With PET-OMat-S (machine-learned potential), we obtain for the point defect $\mathrm{N_{As}}$ in trigonal AsGa$_3$Sb$_2$ (space group P3m1) (1 in 4) a substitution energy of 1.77 eV.
Calculations on a nanosheet of Hf$_2$S$_3$Se$_3$Zr with SevenNet-l3i5 (machine-learned potential) (remark: doubtful: the cell and its end members may not have kept one structure) yield an energy of mixing from Hf2ZrSe6 and Hf2ZrS6 as such sheets of 1.481 meV/atom.